| Formula | Symmetry | Method | Result |
|---|---|---|---|
| WScSr2O6 | #148 | r2SCAN+U shifted to the HSE06 gap | refractive index at 589 nm (across c) 1.93; refractive index at 589 nm (along c) 1.95 |
| ScBiBr6 | #5 | r2SCAN+rVV10 shifted to the HSE06 gap | refractive index at 589 nm (perpendicular to the ab plane) 2.13; refractive index at 589 nm (along a) 2.24; refractive index at 589 nm (along b) 2.24 |
| AlCsH5As3O12 | #9 | r2SCAN shifted to the HSE06 gap | refractive index at 589 nm (along b) 1.65; refractive index at 589 nm (at 42° from c) 1.66; refractive index at 589 nm (at 45° from a) 1.67 |
| C12H18N4O6U | #2 | r2SCAN+rVV10 shifted to the HSE06 gap | refractive index at 589 nm (at 15° from b) 1.61; refractive index at 589 nm (at 40° from a) 1.73; refractive index at 589 nm (at 51° from c) 1.77 |
| Ce2I3Cl2 | C2/m | r2SCAN+U shifted to the HSE06 gap | refractive index at 589 nm (along b) 1.69; refractive index at 589 nm (nearly perpendicular to the bc plane) 1.89; refractive index at 589 nm (at 4° from c) 2.13 |
| Hf7SiO16 | #1 | r2SCAN shifted to the HSE06 gap | refractive index at 589 nm (at 43° from a) 2.03; refractive index at 589 nm (at 47° from b) 2.08; refractive index at 589 nm (at 13° from c) 2.09 |
| SrB2Se4 | Cc | r2SCAN shifted to the HSE06 gap | refractive index at 589 nm (at 46° from a) 2.39; refractive index at 589 nm (along b) 2.48; refractive index at 589 nm (at 26° from c) 2.52 |
| CoCuRb2Cl6 | #12 | r2SCAN+U shifted to the HSE06 gap | refractive index at 589 nm (perpendicular to the bc plane) 1.96; refractive index at 589 nm (along b) 2.35; refractive index at 589 nm (along c) 2.35 |
| C30H34O2 | #2 | r2SCAN+rVV10 shifted to the HSE06 gap | refractive index at 589 nm (at 29° from c) 1.65; refractive index at 589 nm (at 36° from a) 1.83; refractive index at 589 nm (at 56° from b) 1.93 |
| Cs3Rb2NpS6 | C2/m | r2SCAN shifted to the HSE06 gap + SOC | refractive index at 589 nm (at 25° from a) 2.21; refractive index at 589 nm (along b) 2.22; refractive index at 589 nm (at 44° from c) 2.29 |
| Nb2LaCs3O8 | #164 | r2SCAN shifted to the HSE06 gap | refractive index at 589 nm (across c) 1.82; refractive index at 589 nm (along c) 1.85 |
| TmSrRbBr6 | #163 | r2SCAN+rVV10 shifted to the HSE06 gap | refractive index at 589 nm (across c) 1.74; refractive index at 589 nm (along c) 1.73 |